According to r²SCAN+rVV10, a C atom (bonded to 2 H, N and C; C-N 1.45 Å, C-C 1.53 Å) of intact adsorbed Zr(NEtMe)4 on bare Ru(0001) surface (adsorption density 0.63 nm⁻²) has a smallest bonded C–H distance of 1.09 Å, a maximum bond distance r_max(C–H) of 1.11 Å and a height above the topmost non-hydrogen atom of the adsorbate-free surface of 5.6 Å.

According to DD-PBE0 on HSE06 geometries, a sulfur substitutional complexed with a boron substitutional (S_Ge–B_Ge) in Ge (at the measured lattice, charge 0, spin 1/2, about Cs symmetry, nucleus: Ge with 3 Ge at 2.42 to 2.43 Å, with the most spin) has an integrated spin magnetization in the atom's Voronoi volume of 0.404 electrons.

According to CCSD(T)//ωB97X-D3(BJ), the gas-phase dissociative electron attachment e⁻ + SiCl3(OiPr) → SiCl2(OiPr) + Cl⁻ (remark: not checked against measurements) has a thermochemical threshold at 0 K of 1.32 eV.

At the r²SCAN+rVV10 level, hexafluoroacetylacetone (enol) adsorbed on hydroxylated monoclinic HfO2(001), with 7.6 bridging OH per nm² (coverage 0.95 × 10¹⁴ cm⁻², molecular state) (remark: at best metastable, as a reacted form is lower in r2SCAN+rVV10) shows a Bader charge on the adsorbate (net, positive for electron loss) of -0.27 e and a vacuum energy level shift on adsorption of 0.14 eV.

At the RPBE//r²SCAN+rVV10 level, the removal of one surface atom as GeO(g) on dimerized Si₀.₅Ge₀.₅(100) (2×1) with one H at each end of every dimer, after O adsorption at an areal density of 13.1 atoms per nm² (cell area 1.23 nm²) (remark: not checked against measurements; a rebuilt layer, which a real surface needn't reach; an upper bound; one random arrangement of the alloy) shows an E_removal (easiest site found, any ligands from the surface) of 2.43 eV.

According to HSE06 on r²SCAN geometries, an O atom (bonded to 2 Ga and 1 Zn at 1.83 to 1.98 Å) in amorphous Ga-Zn-O with Ga:Zn = 1:2 (defect-free, melt-quenched sample 4) (remark: such values missed their lab check; a learned potential made the glass) has an electric quadrupole coupling constant C_Q of the O-17 nucleus of 5.98 MHz.

At the r²SCAN ΔSCF on HSE06 geometries level, an O atom (bonded to 2 Ga at 1.82 to 1.88 Å and 1 Zn at 1.94 Å; 2.8 Å from the defect's centre; 5.6 Å into the amorphous InGaZnO4 from the interface) at an O vacancy with added F (charge +1; 6.4 Å into the amorphous InGaZnO4 from the interface) in a stack of non-crystalline SiO₂ layer over a non-crystalline InGaZnO₄ underlayer (remark: atoms' shifts narrowly missed their lab check; one small model of the interface) shows a ΔEB(O 1s) referenced to the average line position inside the a-InGaZnO₄ layer without the defect of 0.98 eV.

At the r²SCAN-D4/SMD//B3LYP-D4 level, the aqueous oxidation of the Si-Si bond of SiF-Si at a corner of a ten-atom cage cut from silicon and capped with H, as on a (111) face (a cluster model of silicon) by H2O2 with F⁻ (3 extra explicit H2O, preassociated etchant at 1 mol/L, multistep oxidation) (remark: this method missed its lab check; the change with temperature is unreliable) shows a log10 of the reaction rate per bond in 1/s from the Eyring equation at 80 °C with the preassociated etchant complex at 1 M of 2.4.

At the r²SCAN on HSE06 geometries level, F on O's site next to N on O's site in hexagonal La2O3 (space group P-3m1) (charge -1, spin 1/2, on the O site with 6 La at a mean 2.73 Å and the O site with 4 La at a mean 2.39 Å, about Cs symmetry, nucleus: O with 4 La at 2.32 to 2.46 Å, 2.46 Å from the atom with the most spin, mean of 2 alike) (remark: this charge is never the stable one; the defect's images may have set the spin's place; the sign means little, as η is near 1) shows a nuclear quadrupole coupling constant of ¹⁷O of 0.94 MHz.

According to transition-state theory on PBEsol, a single Ag adatom at a close-packed step on vicinal Nb(110) (remark: the same calculation in r2SCAN+rVV10 missed its lab check on barriers) has an on-terrace surface-diffusion hopping rate per path at 25 °C of 2.8e+07 s⁻¹, an on-terrace surface-diffusion hopping rate per path at 100 °C of 2.4e+08 s⁻¹, an on-terrace surface-diffusion hopping rate per path at 250 °C of 2.6e+09 s⁻¹ and an on-terrace surface-diffusion hopping rate per path at 400 °C of 9.9e+09 s⁻¹.

According to PBEsol on HSE06 geometries, a silicon-on-nitrogen antisite defect complexed with a substitutional carbon impurity at the nitrogen site (Si_N–C_N) in beta-Si₃N₄ (charge -1, spin 1/2, on the N site with 3 Si at a mean 1.73 Å and the N site with 3 Si at a mean 1.73 Å, about C1 symmetry, nucleus: Si with 4 N at 1.69 to 1.74 Å, 3.05 Å from the atom with the most spin) (remark: this charge is never the stable one) has an integrated spin magnetization in the atom's Voronoi volume of 0.011 electrons.

According to transition-state theory on RPBE//r²SCAN+rVV10, the reaction PH3(g) + CH3* → PH2* + CH4(g) (exchange with a surface group; the molecule's H atom bonds to the surface group's C atom, and the rest of the molecule stays on the surface) at a surface In atom on otherwise clean InSb(110) (a neighbouring Sb bears H, 1.80 nm² cell) (remark: not checked against measurements) has a log10 of the rate in s⁻¹ per unoccupied site for gas-phase reactant at 1 Torr crossing the barrier at 300 °C of -7.8, a log10 of the rate in s⁻¹ per unoccupied site for gas-phase reactant at 1 Torr crossing the barrier at 400 °C of -6.4 and a log10 of the rate in s⁻¹ per unoccupied site for gas-phase reactant at 1 Torr crossing the barrier at 500 °C of -5.3.

At the optB88-vdW//rev-vdW-DF2 level, the bond-breaking step HCHO* → HCO* + hydrogen adatom on iridium (111) with a preadsorbed CO density of 7.8 nm⁻² (A = 1.03 nm²) (remark: the same calculation in rev-vdW-DF2 missed its lab check on clean surfaces' barriers; the layer rearranges into a higher form than its reference, and a lower one may exist; the saddle is mainly another motion than the bond's breaking) shows an ETS − EIS, with the adsorbed reactant as initial state of 0.22 eV and an Ea of the reverse step, with the products adsorbed apart as the reference of 0.74 eV.

At the optB86b-vdW level, a bilayer of GaSe-type Ga2SSe (S-Ga-Ga-Se from the bottom) on PtSe2 in AbC CbbC stacking (stacking listed bottom to top, anions in uppercase, layers strained to a common in-plane lattice constant) (remark: not checked against measurements) shows a ΔV (top vacuum − bottom vacuum) of 329.2 mV.

At the DFT (r2SCAN) level, an O vacancy with added 2 H near the interface of SiO2 on relaxed Si0.5Ge0.5(001) (0.0 Å from interface 1 on the amorphous SiO₂ side) (remark: one site in one model; not checked against measurements) shows a −ΔE for the capture of 2 free H atoms, with q = 0 before and after capture of 4.64 eV, a binding energy of 2 H atoms with respect to free atoms, positive for bound, Fermi level at the Si₀.₅Ge₀.₅ valence-band edge of 4.64 eV, an energy to remove 2 H atoms to the free-atom limit, Fermi level at the Si₀.₅Ge₀.₅ midgap of 4.64 eV and an energy released on binding 2 free H atoms, EF = E_CBM of Si₀.₅Ge₀.₅ of 4.64 eV.

According to hybrid DFT (HSE06), a magnesium substitutional complexed with a beryllium substitutional (Mg_C–Be_C) in C (space group Fd3̄m, no. 227) (charge 0, spin 1, about C3v symmetry, nucleus: C with 4 C at 1.49 to 1.55 Å, 1.49 Å from the atom with the most spin, mean of 3 alike) has a carbon-13 contact hyperfine coupling of -8.33 MHz, a b(¹³C) (where A∥ = a + 2b) of 0.73 MHz, an integrated spin magnetization in the atom's Voronoi volume of -0.004 electrons, a l = 0 projected spin population in the atom's PAW sphere of -0.003 electrons and a p-orbital spin population in the atom's PAW sphere of -0.008 electrons.

At the r²SCAN on HSE06 geometries level, Mn on Ga's site next to interstitial N in wurtzite GaN (space group P63mc) (charge 0, spin 5/2, about C1 symmetry, nucleus: Mn with 5 N at 1.89 to 2.07 Å, part of the defect and with the most spin) (remark: transition-metal guests' couplings missed their lab check; a state with opposed spins is lower; not HSE06's ground state; the orbital term is left out, and may be large) shows a ⁵⁵Mn Fermi contact parameter of -65.8 MHz and a dipolar part T of the ⁵⁵Mn hyperfine interaction (A∥ = a_iso + 2T) of -18.3 MHz.

According to RPBE, a lone Au adatom on stepped Zr(0001) at the B step (triangular microfacet) (remark: the same calculation in r2SCAN+rVV10 missed its lab check on barriers; the program warned about an electronic state; the slab's magnetism may be an artefact) has an Ea for hopping on the upper terrace of 0.129 eV, a hopping activation energy along the base of the step of 0.291 eV, an energy barrier for an adatom at the upper step edge to hop down to the lower terrace of 0.513 eV, an EES (hopping), descent saddle relative to terrace saddle of 0.441 eV, an activation energy for step descent via the exchange mechanism, starting at the upper edge of 0.479 eV and a Schwoebel barrier for exchange at the step edge (descent saddle less terrace saddle) of 0.408 eV.

According to hybrid DFT (HSE06), O_i near the SiO₂/Si₀.₇₅Ge₀.₂₅(001) interface, Si₀.₇₅Ge₀.₂₅ coherently strained to Si (interface 1, 1.9 Å into a-SiO₂, charge +1: bonded to 1 Ge + 2 Si, charge -2: bonded to 2 Si) (remark: one site in one model) has a net spin magnetic moment in charge state -2 of 0.00 μ_B, an O–Si bond length, the shortest bond of the O atom, in charge state -2 of 1.607 Å and a net atomic charge on the O atom from IAO population analysis, charge state -2 of -0.94 e.

According to r²SCAN+rVV10, a neutral Zn atom on Ga's site in clean GaAs(110) surface under −3.0% in-plane strain (surface supercell of 1.27 nm²) (remark: this method missed its lab check) has a segregation energy from the sixth atomic layer to the top atomic layer, negative if favourable of 0.00 eV, a 6th-to-2nd-layer segregation energy, negative when segregation is favoured of 0.00 eV, a segregation energy from the sixth atomic layer to the third atomic layer, negative if favourable of 0.02 eV and a segregation energy from layer 6 to layer 4, negative if favorable of 0.00 eV.

At the LDA on r²SCAN+rVV10 geometries level, an unsupported w-ZnO(0001) film (P6_3mc, 7 cation layers) (2×2 cell of 36 Å², terminated by 2 OH⁻ (positive face) and 2 H⁺ (negative face), with 1 Zn replaced by Ca in the surface cation layer at the negative face) (remark: the same calculation in r2SCAN+rVV10 missed its lab check) shows a segregation energy of calcium relative to the middle of the film, negative if favourable of -0.163 eV per Ca.

According to r²SCAN+rVV10, the etch step CHF3(g) → CF2 (near the surface, with no covalent bond to it) + F (on 2 Zr) + H (on 1 O) (CHF3 breaking its C-F bond) on ZrO₂(001) (monoclinic phase, bare surface) (cell area 1.07 nm²) (remark: the surface is metastable, as it has a lower form) has a zero-point correction to the adsorption energy before reaction of 0.03 eV and a zero-point correction to ΔEr, infinitely separated reactants to product of -0.08 eV.

At the rev-vdW-DF2//r²SCAN+rVV10 level, the reaction O-H* + AlMe3 → O-AlMe2* + CH4 (first ligand exchange) on α-cristobalite SiO₂(101) with 2.4 OSiMe3 and 2.4 OH per nm² (simulation cell of area 1.63 nm²) (remark: not checked against measurements; includes a rearrangement after desorption) shows an E_des of the gas-phase product of -0.21 eV.

At the DFT (r2SCAN) level, an O atom (bonded to 4 In at 2.13 to 2.29 Å) in amorphous In-Zn-O with In:Zn = 2:1 (defect-free, melt-quenched sample 4) (remark: such values missed their lab check; a learned potential made the glass) shows an electric quadrupole coupling constant C_Q of the O-17 nucleus of -1.37 MHz and a quadrupolar asymmetry of 0.80.